Computed values

Crystal  Symmetry  Case  Method  Remark  Result
Sc3Pt2Ga  No. 123  -  DFT-HSE06  -  compression modulus 122 GPa
Ga3AlSbAs3  Amm2  -  DFT-r2SCAN  -  ρ 4.965 g cm⁻³; mean nearest-neighbor separation 2.483 Å; cell parameter a 4.101 Å; b-axis lattice constant 8.201 Å; c-axis lattice parameter 11.59 Å; mean bond length at the Sb site for 4-fold coordination 2.590 Å
ZrRuS  No. 216  -  DFT-r2SCAN  -  ρ 7.112 g cm⁻³; mean nearest-neighbor separation 2.572 Å; cell parameter a 5.939 Å; ⟨d⟩ from the S site to its 4 NNs 2.572 Å
BaAuSn  P63/mmc  -0.75% biaxial strain in the (11-20) plane  DFT-r2SCAN  -  cell parameter a 4.697 Å; c-axis lattice parameter 9.926 Å; ρ 7.872 g cm⁻³; mean nearest-neighbor separation 3.029 Å; distance from barium to the closest atom in its first coordination shell 3.654 Å; maximum first-shell bond length around barium 3.698 Å
Cu2MnSiSe2Te2  Fmm2  -  PBEsol+U  -  theoretical VBM–CBM gap 0.66 eV
CuAl3As2Te2  P-4m2  -  DFT-PBEsol  -  directional harmonic mean hole mass ⟨1/m_h*⟩⁻¹ 0.264 m₀; modulus of rigidity (Hill average) 31.07 GPa; E_Hill 80.38 GPa; C11 114.1 GPa; C12 30.72 GPa
ordered SrMo0.5W0.5O4  No. 82  -  WC  doubtful: it includes the strain energy of another functional's geometry  mixing enthalpy with respect to I41/a SrWO4 and I41/a SrMoO4 0.187 meV per atom
BaSrCaFeO5  No. 44  -  DFT-PBEsol  -  minimum optical phonon frequency ω_min at the Γ point (imaginary modes negative) 81.64 cm-1
InB3P2Sb2  No. 156  -  DFT-r2SCAN  -  DOS within ~0.2 eV of E_F 0.119 states/eV per atom
SrTaPt  No. 129  -  DFT-PBEsol  -  formation energy per atom -0.35 eV/atom
Ti4RhAu3  No. 139  -  HSE12  -  theoretical VBM–CBM gap 0.00 eV
Na3TeF  No. 221  -2.4% biaxial strain in the (001) plane  HSE06+BSE  -  index of refraction at 589 nm (excitons included) 2.366
Na2Li2PtO4  C2/m  -  DFT-PBEsol  -  modulus of rigidity (Hill average) 37.59 GPa; E_Hill 95.51 GPa; Poisson's ratio ν_H in the Hill approximation 0.271; longitudinal wave velocity of the polycrystalline aggregate 4.778 km s⁻¹; polycrystalline shear wave velocity 2.680 km s⁻¹
ordered Mg0.5Cd0.5Cu2O3  No. 25  -  MACE-MPA-0 (machine-learned potential)  -  volume 11.3 Å3/atom
ordered Ga0.5Al0.5P0.75Sb0.25  No. 5  -  DFT (LDA)  without LO-TO splitting  highest optical phonon frequency at Γ 439 cm-1
Ta3AlC2 MAX phase  -  at 16 GPa  DFT-PBEsol  -  DOS within ~0.4 eV of E_F 0.161 states/eV per atom
ZrPt2Ge3  No. 6  -  DFT-PBEsol  -  minimum optical phonon frequency ω_min at the Γ point (imaginary modes negative) 58.27 cm-1
Ta3Mo3Sb2  No. 155  -  DFT-HSE06  -  volume 17.1 Å3/atom
ordered Mg0.75Zn0.25O  No. 221  -4.5% uniaxial strain along [111], other dimensions held  rigid-ion Morse (force field)  -  E(ε) − E(0) 19.76 meV per atom; uniaxial normal stress (compression negative) -15.27 GPa
MgCd5Se6  No. 156  -  DFT-HSE06  -  theoretical E_g^dir 1.746 eV
LaIrCu  Imma  -  MACE-MPA-0 (machine-learned potential)  without LO-TO splitting  highest optical phonon frequency at Γ 207 cm-1
La2YNi2  No. 65  -  DFT-r2SCAN  -  volume 25.0 Å3/atom
Nb2WVC4  No. 8  -  DFT-r2SCAN  -  ⟨d⟩ from the V site to its 6 NNs 2.184 Å
Ca4TeO3  Pm-3m  -  DFT (LDA)  -  polycrystalline shear wave velocity 3.686 km s⁻¹; Θ_D (elastic) 459.4 K
ordered PbS0.25Se0.5Te0.25  No. 160  at 6 GPa  r²SCAN+rVV10  -  volume 26.8 Å3/atom
WCuAl4  No. 123  -  DFT-r2SCAN  -  ρ 5.770 g cm⁻³; mean nearest-neighbor separation 2.513 Å; cell parameter a 3.954 Å; c-axis lattice parameter 6.541 Å; ⟨d⟩ from the W site to its 8 NNs 2.649 Å
La2YFe3Si6  No. 12  +3.38% shear strain between [100] and [010]  PET-OMAD-S (machine-learned potential)  -  minimum optical phonon frequency ω_min at the Γ point (imaginary modes negative) 59.43 cm-1
hafnium oxysulfide  No. 129  -  DFT-HSE06  -  theoretical VBM–CBM gap 1.95 eV
MgHfN2  No. 166  -  DFT-r2SCAN  -  cell parameter a 3.173 Å; c-axis lattice parameter 15.31 Å; ρ 8.616 g cm⁻³; mean nearest-neighbor separation 2.213 Å; minimum pair distance r_min around Mg sites 2.272 Å
BiSeCl  P3m1  -  HSE06+D3  -  theoretical VBM–CBM gap 2.01 eV
BaAgGe  No. 187  -  DFT-r2SCAN  -  conduction-electron mean free path at 300 K 3.647 nm
ordered GaAs0.8Sb0.2  No. 119  -  HSEsol  -  theoretical VBM–CBM gap 0.91 eV